Relaxed structures from a DFT study of P at the coincidence interface of Ru(0001) with N-terminated WC-type TaN(0001)

They can include metastable forms and reference structures, such as a clean host or a free molecule. Learned potentials proposed many of the starting structures, and made any amorphous part.

A slab (N52PRu96Ta39), relaxed in r2SCAN with the first 42 atoms held:
188
Lattice="10.8172 0 0 -5.4086 9.368 0 0 0 33.39" pbc="T T F"
Ta 4.583 0.255 13.347
Ta -0.413 1.661 13.347
Ta 8.302 3.828 13.335
Ta 3.303 5.285 13.347
Ta 6.23 6.021 13.335
Ta -1.652 6.719 13.335
Ta 7.492 0.954 13.354
Ta 2.491 2.4 13.387
Ta 5.381 3.136 13.359
Ta 0.409 4.535 13.359
Ta 1.243 7.454 13.354
Ta 4.147 8.16 13.354
Ta -3.725 8.898 13.359
N -2.918 5.523 14.436
N 7.064 2.662 14.49
N -0.89 3.343 14.483
N 4.998 4.857 14.483
N -0.022 6.229 14.49
N 5.84 7.677 14.49
N -2.044 8.369 14.483
N 9.161 0.468 14.593
N 1.214 1.15 14.598
N 4.213 1.919 14.598
N 2.047 4.132 14.598
N 2.891 6.958 14.593
N 0.83 9.143 14.593
Ru 2.39 0.808 16.337
Ru 5.179 0.779 16.27
Ru 7.926 0.835 16.33
Ru -0.256 0.883 16.27
Ru 3.921 3.108 16.337
Ru 1.163 3.284 16.337
Ru 2.551 5.538 16.27
Ru 3.827 7.844 16.33
Ru 1.129 7.889 16.33
Ru 6.608 3.131 16.376
Ru -1.511 3.24 16.385
Ru 5.219 5.446 16.385
Ru -2.918 5.523 16.42
Ru -0.2 5.601 16.376
Ru -4.344 7.837 16.376
Ru -1.644 7.882 16.385
P 4.153 8.169 5.399
N 9.191 0.27 6.404
N 3.066 7.108 6.404
N 5.616 7.754 6.402
N 1.177 1.132 6.47
N 4.155 1.919 6.527
N 7.055 2.643 6.495
N -0.853 3.355 6.484
N 2.079 4.071 6.504
N 4.961 4.894 6.461
N -2.918 5.541 6.476
N 0.009 6.235 6.484
N -2.078 8.415 6.496
N 0.919 9.103 6.464
Ta 4.62 0.229 7.489
Ta 7.482 0.985 7.505
Ta -0.43 1.697 7.505
Ta 2.46 2.361 7.5
Ta 5.381 3.168 7.489
Ta 8.299 3.846 7.476
Ta 0.416 4.545 7.487
Ta 3.303 5.27 7.507
Ta 6.252 6.006 7.495
Ta -1.659 6.733 7.476
Ta 1.235 7.427 7.501
Ta -3.727 8.874 7.506
Ta 4.155 8.166 7.825
N 9.144 0.494 9.085
N 1.257 1.208 9.08
N 4.15 1.923 9.1
N 7.06 2.628 9.085
N -0.819 3.353 9.08
N 2.082 4.079 9.095
N 4.983 4.789 9.07
N -2.927 5.511 9.071
N -0.005 6.255 9.079
N 2.892 6.953 9.085
N 5.836 7.682 9.083
N -2.09 8.416 9.086
N 0.815 9.132 9.072
Ta 8.317 3.835 10.447
Ta -1.671 6.724 10.447
Ta 4.57 0.245 10.46
Ta 7.478 0.964 10.464
Ta -0.414 1.684 10.465
Ta 2.494 2.401 10.477
Ta 5.398 3.119 10.461
Ta 0.413 4.561 10.46
Ta 3.317 5.275 10.465
Ta 6.238 5.996 10.452
Ta 1.233 7.445 10.463
Ta 4.154 8.164 10.532
Ta -3.739 8.89 10.465
N -2.917 5.52 11.841
N 9.149 0.481 11.899
N 1.253 1.196 11.891
N 4.152 1.93 11.894
N 7.067 2.638 11.866
N -0.834 3.345 11.861
N 2.067 4.074 11.892
N 4.972 4.81 11.862
N -0.005 6.246 11.864
N 2.888 6.957 11.898
N 5.83 7.683 11.877
N -2.072 8.414 11.862
N 0.832 9.134 11.886
Ru 1.136 1.637 18.403
Ru 3.83 1.613 18.403
Ru 6.527 1.606 18.411
Ru 9.247 1.623 18.406
Ru -0.201 3.96 18.439
Ru 2.504 3.958 18.403
Ru 5.185 3.955 18.439
Ru 1.161 6.297 18.411
Ru 3.845 6.309 18.406
Ru -0.214 8.644 18.406
Ru 2.49 8.648 18.39
Ru -2.922 8.661 18.439
Ru 5.19 8.673 18.411
Ru 7.892 3.963 18.452
Ru -1.562 6.3 18.452
Ru 6.548 6.312 18.452
Ru 5.186 0.836 20.541
Ru 7.895 0.844 20.529
Ru -0.217 0.853 20.541
Ru 2.499 5.523 20.542
Ru 1.137 7.866 20.529
Ru 3.844 7.87 20.529
Ru 2.481 0.846 20.565
Ru -1.568 3.191 20.558
Ru 1.144 3.19 20.565
Ru 3.842 3.176 20.565
Ru 6.549 3.179 20.559
Ru -2.919 5.527 20.572
Ru -0.212 5.532 20.559
Ru 5.199 5.524 20.558
Ru -4.278 7.869 20.559
Ru -1.572 7.865 20.558
Ru 1.134 1.626 22.712
Ru 3.841 1.626 22.712
Ru 6.545 1.623 22.706
Ru 9.247 1.623 22.702
Ru -0.216 3.968 22.705
Ru 2.487 3.97 22.712
Ru 5.191 3.968 22.705
Ru 7.895 3.967 22.71
Ru -1.567 6.312 22.71
Ru 1.137 6.314 22.706
Ru 3.837 6.314 22.702
Ru 6.542 6.313 22.71
Ru -2.921 8.654 22.706
Ru -0.213 8.654 22.703
Ru 2.487 8.653 22.692
Ru 5.188 8.654 22.705
Ru -0.22 0.847 24.834
Ru 2.485 0.848 24.84
Ru 5.191 0.847 24.835
Ru 7.895 0.846 24.835
Ru -1.569 3.188 24.837
Ru 1.134 3.189 24.84
Ru 3.837 3.189 24.84
Ru 6.541 3.188 24.838
Ru -2.923 5.532 24.841
Ru -0.217 5.531 24.838
Ru 2.486 5.532 24.834
Ru 5.188 5.531 24.837
Ru -4.276 7.875 24.839
Ru -1.57 7.875 24.837
Ru 1.135 7.875 24.835
Ru 3.836 7.873 24.835
Ru 1.136 1.63 26.887
Ru 3.837 1.63 26.887
Ru 6.545 1.627 26.883
Ru 9.247 1.628 26.884
Ru -0.216 3.972 26.883
Ru 2.486 3.97 26.887
Ru 5.19 3.969 26.883
Ru 7.896 3.969 26.881
Ru -1.569 6.315 26.881
Ru 1.135 6.316 26.883
Ru 3.838 6.314 26.883
Ru 6.541 6.313 26.881
Ru -2.924 8.657 26.883
Ru -0.217 8.656 26.884
Ru 2.486 8.655 26.881
Ru 5.188 8.654 26.883
